## Ag2Li2TiS4 (I-42m), +2% uniaxial strain along [001], other dimensions held
DFT-r2SCAN results
calculated band-gap energy: 2.12 eV

## K₃Ca₂F₇ (I4/mmm, #139)
GW (G₀W₀@HSE06) results
calculated band-gap energy: 10.31 eV

## ordered Hf₀.₂₅Zr₀.₇₅N (C2/m, #12), -1.5% [100] uniaxial strain
DFT-r2SCAN results
calculated band-gap energy: 0.00 eV

## CClN (R3m, #160)
HSE06+D3 results
calculated band-gap energy: 7.43 eV